HSE06 on r2SCAN geometries predicts that an O atom (bonded to 2 In and 2 Ga; 3.58 Å from the defect) at interstitial H (charge -1; as a hydroxyl; nearest metals Ga at 2.4 Å, Zn at 2.8 Å, In at 2.9 Å, Ga at 3.0 Å and Ga at 3.2 Å) in low-density amorphous structure of InGaZnO₄ at 5.24 grams per cubic centimetre (remark: such values missed their lab check; a learned potential made the glass; it may ionize in a larger cell; metals trap two of the electrons, and in HSE06 such forms are almost never as stable as charge +1; includes a lasting rearrangement of the glass) has a ¹⁷O quadrupolar coupling constant C_Q of -1.94 MHz.